P-doped silica glass (PSG, atomic P/Si = 1/8, Si32P4O74 supercell), one HCl molecule, at one cell's lowest site, centred 3.06 Å from the nearest atom of the undisturbed glass, closest contact H to O 1.86 Å, at rest; r2SCAN+rVV10 (remark: the glass is a bond-switching model; for the intact gas, which may also react with the glass); molecular Bader charge 0.00 e; molecular bond length 1.296 Å; max. glass-atom displacement 0.07 Å; glass deformation energy E_def 0.04 eV
organosilicate glass (SiCOH) with one methyl group to three Si (modelled as Si30C10O55H30), one H2O molecule, at one cell's lowest site, centred 2.68 Å from the nearest atom of the undisturbed glass, closest contact H to O 2.14 Å, at rest; r2SCAN+rVV10 (remark: the glass is a bond-switching model); molecular Bader charge -0.01 e; longest molecular bond length 0.970 Å; max. glass-atom displacement 0.16 Å; glass deformation energy E_def 0.02 eV
amorphous SiBCN containing 8 atomic percent hydrogen (modeled as Si28B24N54C8H10), one H2O molecule, at one cell's bottleneck, in a ring of 4 Si, 5 B and 9 N atoms, centred 1.78 Å from the nearest atom of the undisturbed glass, closest contact O to H 1.86 Å, at the transition state; r2SCAN+rVV10 (remark: the glass is a bond-switching model; for the intact gas, which may also react with the glass; a lower path may be missing); molecular Bader charge -0.02 e; longest molecular bond length 0.973 Å; max. glass-atom displacement 0.40 Å; glass deformation energy E_def 0.16 eV
amorphous SiO2, one triplet O2 molecule, at one cell's lowest site, centred 3.18 Å from the nearest atom of the undisturbed glass, closest contact O to O 3.11 Å, at rest; r2SCAN+rVV10 (remark: a learned potential made the glass; the search can miss sites where the gas takes an electron or reacts); molecular Bader charge -0.01 e; on-molecule spin as a fraction of the free-molecule spin (S/S_free) 0.99; molecular bond length 1.224 Å; max. glass-atom displacement 0.02 Å; glass deformation energy E_def 0.00 eV
amorphous SiOCN with 11% H (modelled as Si40O40N18C10H14), one CO2 molecule, at one cell's bottleneck, in a ring of 8 Si, 1 C, 2 N and 5 O atoms, centred 2.17 Å from the nearest atom of the undisturbed glass, closest contact C to H 2.35 Å, at the transition state; r2SCAN+rVV10 (remark: the glass is a bond-switching model; for the intact gas, which may also react with the glass); molecular Bader charge -0.04 e; longest molecular bond length 1.170 Å; max. glass-atom displacement 0.20 Å; glass deformation energy E_def 0.09 eV
a-Si:H with 10 at.% H (H12Si108 model), one HF molecule, at one cell's lowest site, centred 2.22 Å from the nearest atom of the undisturbed glass, closest contact H to H 1.47 Å, at rest; r2SCAN+rVV10 (remark: a learned potential made the glass; for the intact gas, which may also react with the glass); molecular Bader charge -0.08 e; molecular bond length 0.950 Å; max. glass-atom displacement 0.16 Å; glass deformation energy E_def 0.03 eV
hydrogenated amorphous carbon (a-C:H) with 36% H (modelled as C96H54), one H2 molecule, at one cell's bottleneck, centred 1.69 Å from the nearest atom of the undisturbed glass, closest contact H to H 1.77 Å, at the transition state; r2SCAN+rVV10 (remark: the glass is a bond-switching model); molecular Bader charge 0.00 e; molecular bond length 0.740 Å; max. glass-atom displacement 0.20 Å; glass deformation energy E_def 0.09 eV
Al2SiO5 in the amorphous state, one triplet O2 molecule, at one cell's lowest site, centred 2.72 Å from the nearest atom of the undisturbed glass, closest contact O to Al 2.67 Å, at rest; r2SCAN+rVV10 (remark: a learned potential made the glass; the search can miss sites where the gas takes an electron or reacts); molecular Bader charge -0.04 e; on-molecule spin as a fraction of the free-molecule spin (S/S_free) 0.98; molecular bond length 1.224 Å; max. glass-atom displacement 0.06 Å; glass deformation energy E_def 0.02 eV
organosilicate glass (SiCOH) with two methyl groups to three Si (modelled as Si27C18O45H54), one H2 molecule, at one cell's bottleneck, in a ring of 11 Si and 11 O atoms, centred 1.8 Å from the nearest atom of the undisturbed glass, closest contact H to O 2.29 Å, at the transition state; r2SCAN+rVV10 (remark: the glass is a bond-switching model; the top is approximate, as no saddle converged); molecular Bader charge 0.00 e; molecular bond length 0.740 Å; max. glass-atom displacement 0.66 Å; glass deformation energy E_def 0.17 eV
BPSG oxide with atomic ratios B/Si = 3/14 and P/Si = 2/14 (simulation cell Si28B6P4O75), one NH3 molecule, at one cell's lowest site, centred 2.27 Å from the nearest atom of the undisturbed glass, closest contact N to B 1.67 Å, at rest; r2SCAN+rVV10 (remark: the glass is a bond-switching model); molecular Bader charge 0.07 e; longest molecular bond length 1.025 Å; max. glass-atom displacement 0.53 Å; glass deformation energy E_def 1.43 eV
hydrogenated amorphous silicon nitride (SiN:H) with 20% H (modelled as Si44N62H26), one N2 molecule, at one cell's bottleneck, in a ring of 7 Si and 7 N atoms, centred 1.82 Å from the nearest atom of the undisturbed glass, closest contact N to H 2.21 Å, at the transition state; r2SCAN+rVV10 (remark: the glass is a bond-switching model; for the intact gas, which may also react with the glass); molecular Bader charge -0.19 e; molecular bond length 1.123 Å; max. glass-atom displacement 0.88 Å; glass deformation energy E_def 1.17 eV
Si32C16O48H32 supercell representing OSG (SiCOH) with one CH2 bridge per three oxygen bridges, one CH4 molecule, at one cell's bottleneck, in a ring of 11 Si, 5 C and 6 O atoms, centred 1.43 Å from the nearest atom of the undisturbed glass, closest contact H to H 1.79 Å, at the transition state; r2SCAN+rVV10 (remark: the glass is a bond-switching model); molecular Bader charge 0.00 e; longest molecular bond length 1.090 Å; max. glass-atom displacement 2.13 Å; glass deformation energy E_def 1.03 eV